## MnScSi (P-62m, #189)
DFT (r2SCAN) results
density: 4.30 g/cm³
energy above competing phases: 8 meV/atom
cohesive energy: 4.65 eV/atom
states at Fermi level: 0.56 per eV per atom
expt.: density = 4.44 g/cm³ (Fe2P type, X-ray density, X-ray diffraction)

## SnBeSb2 (I-42d, #122)
r2SCAN+rVV10 results
density: 5.54 g/cm³
energy above competing phases: -18 meV/atom
cohesive energy: 3.26 eV/atom

## MgTbCsTe3 (Cmcm, #63)
hybrid DFT (HSE06) results
density: 5.00 g/cm³
energy above competing phases: -12 meV/atom

## Nb7CrLi24O28 (P1, #1)
DFT (r2SCAN) results
density: 3.75 g/cm³
energy above competing phases: 67 meV/atom
cohesive energy: 5.19 eV/atom

## Cr2GeO6 (P42/mnm, #136)
DFT (r2SCAN) results
density: 5.36 g/cm³
energy above competing phases: 32 meV/atom
cohesive energy: 5.13 eV/atom

## Ba7TiO16 (Cm, #8)
DFT (PBEsol) results
density: 5.49 g/cm³
energy above competing phases: 131 meV/atom

## RbC4O4N3H2 (P21/c, #14)
DFT (r2SCAN) results
density: 2.40 g/cm³
energy above competing phases: 179 meV/atom
cohesive energy: 5.11 eV/atom

## MoScN2 (Pnma, #62)
DFT (r2SCAN) results
density: 6.58 g/cm³
cohesive energy: 6.17 eV/atom
states at Fermi level: 0.062 per eV per atom

## GaY4N3 (P63/mmc, #194)
DFT (r2SCAN) results
density: 5.64 g/cm³
energy above competing phases: 83 meV/atom
cohesive energy: 5.79 eV/atom
states at Fermi level: 0.23 per eV per atom

## AlTc2Zr3 (P4/mmm, #123)
DFT (r2SCAN) results
density: 7.54 g/cm³
energy above competing phases: -12 meV/atom
cohesive energy: 6.03 eV/atom
states at Fermi level: 0.45 per eV per atom

## Zr2Ni2Pb (Cmmm)
DFT (r2SCAN) results
density: 9.29 g/cm³
energy above competing phases: 32 meV/atom
cohesive energy: 5.13 eV/atom
states at Fermi level: 0.57 per eV per atom

## Cu2Sr3O5 (Immm, #71)
DFT (r2SCAN) results
density: 5.59 g/cm³
energy above competing phases: 3 meV/atom
cohesive energy: 4.90 eV/atom